Simulation summary

Sn–VO pair (threefold O site) in polar-phase HfO2 for Δμ(O) = −2 eV; VASP (PBEsol, Makov-Payne); thermal ionisation energy of the first trapped electron 2.67 eV; first-electron optical trap depth 3.86 eV; binding energy 0.162 eV